First-principles data

Crystal & Space group & Method & Result \\
\hline
hexagonal Zr$_2$BiSb & P6$_3$/mmc & r2SCAN+rVV10 & N(E$_F$) with SOC 0.36 per eV per atom \\
monoclinic FeCl$_2$ & C2/m & r2SCAN+U+rVV10 & Fe 3d electron count per atom (filled states) 6.2; DOS-weighted average of E − E$_{VBM}$ over occupied Fe 3d states -3.51 eV; Cl 3p electron count per atom (filled states) 5.6; DOS-weighted average of E − E$_{VBM}$ over occupied Cl 3p states -2.84 eV \\